DFT results

Calculations on an interstitial silicon atom (Si_i) in hexagonal GaN (charge +4, defect conc. 1E20 cm-3, w/o free-carrier scattering) with PBEsol (partly with r²SCAN force constants) + T-matrix and Boltzmann transport (remark: the same calculation in r2SCAN missed its lab check on dopants that give free carriers; the defect's scattering is probably a little low) yield a κL (⊥ c, 300 K) of 83.2 W/mK and a lattice thermal conductivity along the c axis at 300 K of 69.1 W/mK.
Calculations on a 4-monolayer MoS2 film in the AbA/BcB/CaC/AbA configuration (planes listed from the bottom, A/B/C for anions, vertical displacement field given as D/ε0, positive values point upward, coordinates frozen, lower vacuum potential subtracted from upper, not counting the external field's own drop) with r²SCAN+rVV10 (remark: not checked against measurements) yield a ΔV at D/ε0 = -2 V/nm of -4280.0 mV, a ΔV at D/ε0 = -1 V/nm of -2223.2 mV, a ΔV at D/ε0 = -0.4 V/nm of -989.5 mV, a ΔV at D/ε0 = 0 V/nm of -166.9 mV, a ΔV at D/ε0 = 0.4 V/nm of 655.6 mV and a ΔV at D/ε0 = 1 V/nm of 1889.2 mV.
Calculations on adsorbed SiH2Cl2 on Si-terminated NbSi2(10-12) carrying 5.2 pre-adsorbed I per nm² (lateral cell area: 1.53 nm²) with r²SCAN+rVV10//rev-vdW-DF2 (remark: the same calculation in rev-vdW-DF2 missed its lab check on clean surfaces; the surface itself rearranges; an adsorbed state may be short-lived; it binds differently on the clean surface) yield a change in E_ads with respect to the pristine surface (positive = less strongly bound) of 0.41 eV.
With rev-vdW-DF2//r²SCAN+rVV10, we obtain for SiH2I2 on bare, buckled-dimer Si0.5Ge0.5(100) with p(2×2) periodicity (coverage 0.82 per nm², reacted: split into SiH2I (on Ge and Si) and I (on Si), 1 I-Si bond opened) (remark: the same calculation in r2SCAN+rVV10 missed its lab check; one random arrangement of the alloy; other products may be lower) an E_ads for reactive adsorption from the gas phase (negative if exothermic) of -2.42 eV.
Calculations on the reaction [C2H3O2]* + AlMe3 → Me* + [C2H3O2]AlMe2 (AlMe3 = trimethylaluminium) at a full inhibitor layer of acetic acid (bound by AcOH + OH* → C2H3O2* + H2O; 3.4 per nm²), less one molecule per cell, on amorphous SiO2 surface with an OH density of 4.1 nm⁻² (slab cell with a surface area of 1.45 nm²) with optB88-vdW//r²SCAN+rVV10 (remark: not checked against measurements; one patch of a glass that a learned potential made; the slab has a lower form) yield an energy of the adsorbed products relative to the separated reactants of -1.72 eV and a reaction energy from the separated reactants to the separated products of -1.02 eV.
Calculations on a Ga atom (neighbours O at 1.82, 1.86 and 1.91 Å; nearest metal Zn at 2.87 Å; 2.62 Å from the defect) with the most spin in its sphere at an O vacancy holding one H (charge 0; as H on metal; the missing O was bonded to 1 In, 1 Ga and 2 Zn; nearest metals Ga at 1.8 Å, Zn at 2.1 Å, In at 2.4 Å, Zn at 2.6 Å and Ga at 2.6 Å) in melt-quenched amorphous InGaZnO4 (quench rate 270 K/ps) with HSE06 on r²SCAN geometries (remark: a learned potential made the glass; this form is never the stable one in HSE06) yield a l = 0 component of the spin population in the atom's PAW augmentation sphere of 0.060 electrons, a spin-up minus spin-down p occupancy of the atom's PAW sphere of 0.089 electrons and a d-projected spin population within the atomic PAW sphere of 0.014 electrons.
With r²SCAN+rVV10//rev-vdW-DF2, we obtain for splitting of chemisorbed AlHI2 into adsorbed AlHI and an iodine adatom on Al-terminated Al3Ti(110) (remark: this method puts whole depositions too far uphill) a reaction energy with each species adsorbed separately of 0.26 eV.
Calculations on the splitting of a free SnH3(NCO) molecule into neutral SnH2(NCO) and H fragments with r²SCAN-D4//ωB97X-D3(BJ) (remark: not checked against measurements) yield a bond dissociation energy at 0 K of 3.02 eV.
With PBEsol (partly with r²SCAN force constants) + T-matrix and Boltzmann transport, we obtain for Zr on C's site in 3C-SiC [F-43m] (charge +2, Zr relaxed off the site, like an interstitial beside a vacancy, no free-carrier scattering, 1e20 defects/cm³) (remark: the same calculation in r2SCAN missed its lab check on dopants that give free carriers; from a small supercell, whose images affect the defect strongly) a mean phonon-defect scattering rate at 2 THz (mass perturbation only) of 0.75 ns⁻¹, a mean phonon-defect scattering rate at 3 THz (mass perturbation only) of 5.6 ns⁻¹, a mean phonon-defect scattering rate at 4 THz (mass perturbation only) of 35 ns⁻¹, a mean phonon-defect scattering rate at 6 THz (mass perturbation only) of 290 ns⁻¹, a mean phonon-defect scattering rate at 8 THz (mass perturbation only) of 84 ns⁻¹ and a mean phonon-defect scattering rate at 12 THz (mass perturbation only) of 77 ns⁻¹.
With r²SCAN, we obtain for an O atom (bonded to 1 Ga and 2 Zn; 4.00 Å from the defect) at an O vacancy (charge +2; the missing O was bonded to 4 Zn; nearest metals Zn at 2.0 Å, Zn at 2.1 Å, Zn at 2.2 Å, Zn at 2.8 Å and Zn at 3.3 Å) in amorphous In-Ga-Zn-O (In:Ga:Zn = 1:1:4) (remark: such values missed their lab check; a learned potential made the glass) a ¹⁷O quadrupole coupling constant (C_Q) of 3.97 MHz and an asymmetry parameter η of the electric field gradient tensor of 0.82.
Calculations on the gas-phase ion-pair formation e⁻ + B(iPr)Cl2 → BCl2⁻ + iPr⁺ + e⁻ with r²SCAN-D4//ωB97X-D3(BJ) (remark: not checked against measurements) yield a thermochemical onset at 0 K of 10.13 eV.
Calculations on a freestanding (001)-oriented ZrO2 thin film 6 cation layers thick, cut from the ferroelectric orthorhombic Pca2_1 phase (polar axis ∥ c, biaxial strain ε = -3%, uncapped, P+ and P− faces as in the as-cut film) with r²SCAN+rVV10 (remark: not checked against measurements; the film left that phase as it relaxed, and what it became depends on the search) yield a ⟨dM–O⟩ for μ_2-O at the positive polar surface of 2.02 Å, a mean Bader charge of 2-coordinate oxygen at the positively polarised face of -1.26 e, a ⟨dM–O⟩ for μ_4-O at the positive polar surface of 2.24 Å and a mean Bader charge of 4-coordinate oxygen at the positively polarised face of -1.33 e.
Calculations on a surface Al atom (bonded to 3 O, and to N of the adsorbate; 0.4 Å above the adsorbate-free surface's top heavy atom) beside intact adsorbed SiMe3(NMe2) on clean (0001) face of Al2O3 in the alpha phase (0.73 nm⁻² coverage) with r²SCAN on r²SCAN+rVV10 geometries yield an atoms-in-molecules (AIM) charge on Al in the ground state of 2.46 e and an Al Bader charge (core-hole state, incl. hole charge) of 2.92 e.
With optB88-vdW//r²SCAN+rVV10, we obtain for the reaction Mo(CO)6 → Mo(CO)6* (between the inhibitors) at a full inhibitor layer of butylamine (bound by BuNH2 → C4H10N* + ½ H2; 5.9 per nm²), less one molecule per cell, on bare Mo(110) (1.54 nm² cell) (remark: not checked against measurements; its electronic state is in doubt; the top may be a constrained point on the way into the layer) an activation energy Ea referenced to the adsorbed state of 1.79 eV.
With transition-state theory with Eckart tunneling on CCSD(T)//ωB97X-D3(BJ), we obtain for the insertion reaction SiCl4 + SiF2 → SiCl3SiClF2 in the gas phase (remark: the same calculation in ωB97M-V missed its lab check on rates; may be far slower at low pressure) a log₁₀ of the rate coefficient in cm³ molecule⁻¹ s⁻¹ at 100 °C in the high-pressure limit of -25.7, a log₁₀ of the rate coefficient in cm³ molecule⁻¹ s⁻¹ at 200 °C in the high-pressure limit of -23.3, a log₁₀ of the rate coefficient in cm³ molecule⁻¹ s⁻¹ at 300 °C in the high-pressure limit of -21.7 and a log₁₀ of the rate coefficient in cm³ molecule⁻¹ s⁻¹ at 400 °C in the high-pressure limit of -20.5.
With PBEsol on rescaled r²SCAN geometries, we obtain for a free-standing 0.67 nm thick (110) film of W [Im-3m] (3 atomic layers, with 7 N atoms/nm² adsorbed in an ordered layer on the top face) (remark: this method missed its lab check on elements' work functions) an average work function of the top and bottom surfaces of 5.31 eV.